calcium tin telluride (CaSnTe₂) (Pm, monoclinic) / r2SCAN+rVV10 (remark: without LO-TO splitting) / highest zone-center phonon 169 cm⁻¹
rubidium sodium zinc phosphide (RbNaZn₂P₂) (Pmma, orthorhombic) / DFT-r2SCAN (remark: without LO-TO splitting) / highest zone-center phonon 358 cm⁻¹
RbCaF3 (I4/mcm) / DFT-HSE06 (remark: without LO-TO splitting) / highest zone-center phonon 450 cm⁻¹
cesium mercury niobium telluride (CsHgNbTe₄) (I4̄, tetragonal) / DFT-r2SCAN (remark: without LO-TO splitting) / highest zone-center phonon 254 cm⁻¹
thallium barium lanthanum bromide (TlBaLaBr₆) (P6̄, hexagonal) / r2SCAN+rVV10 (remark: without LO-TO splitting) / highest zone-center phonon 157 cm⁻¹
Zn₂Si₂O₃(PO₄)₂ (P1, triclinic) / DFT-r2SCAN (remark: without LO-TO splitting) / highest zone-center phonon 1234 cm⁻¹
sodium dysprosium titanium oxide (NaDyTi₂O₆) (P2₁/m, monoclinic) / DFT-r2SCAN (remark: without LO-TO splitting) / highest zone-center phonon 820 cm⁻¹
sodium thallium sulfide (NaTlS₂) (I4/mcm, tetragonal) / DFT-r2SCAN (remark: without LO-TO splitting) / highest zone-center phonon 316 cm⁻¹
mercury tin sulfide (Hg₂Sn₃S₈) (C2/m, monoclinic) / r2SCAN+rVV10 (remark: without LO-TO splitting) / highest zone-center phonon 353 cm⁻¹
potassium aluminum fluoride (K₃AlF₆) (Fm3̄m, cubic) / r2SCAN+rVV10 (remark: without LO-TO splitting) / highest zone-center phonon 608 cm⁻¹
sodium platinum sulfide (Na₂PtS₂) (Cmc2₁, orthorhombic) / DFT-r2SCAN (remark: without LO-TO splitting) / highest zone-center phonon 356 cm⁻¹
Sb₂SiO₅ (C2/c, monoclinic) / DFT-PBEsol (remark: without LO-TO splitting) / highest zone-center phonon 1032 cm⁻¹
K4HfTe3Br2 (Cmcm) / r2SCAN+rVV10 (remark: without LO-TO splitting) / highest zone-center phonon 166 cm⁻¹
potassium sodium beryllium fluoride (KNaBe₂F₆) (P1, triclinic) / r2SCAN+rVV10 (remark: without LO-TO splitting) / highest zone-center phonon 941 cm⁻¹
rubidium beryllium fluoride (RbBe₂F₅) (P321, trigonal) / r2SCAN+rVV10 (remark: without LO-TO splitting) / highest zone-center phonon 985 cm⁻¹
Li₂HPO₄ (Pnma, orthorhombic) / DFT-r2SCAN (remark: without LO-TO splitting) / highest zone-center phonon 3432 cm⁻¹